a-Ni₆₀Al₁₅O₂₅, quenched from the melt, started from a ferromagnetic spin configuration by DFT-PBEsol (remark: its elements have begun to separate, so it may depend on the cell's size; a learned potential made the glass) → typical distance from Al to the nearest Al 2.83 Å, typical distance from Al to the nearest O 1.77 Å, typical distance from Al to the nearest Ni 2.78 Å, typical distance from O to the nearest O 2.55 Å, typical distance from O to the nearest Ni 1.99 Å, typical distance from Ni to the nearest Ni 2.32 Å
cubic AlOs (space group Pm3̄m), Os randomly substituted for Al, 12% Al-site defects, equivalent to 6.1 in every 100 lattice sites, spins initialized ferromagnetically by DFT-PBEsol (remark: relaxed without spin) → typical distance from Al to the nearest Al 2.94 Å, typical distance from Al to the nearest Os 2.57 Å, typical distance from Os to the nearest Os 2.64 Å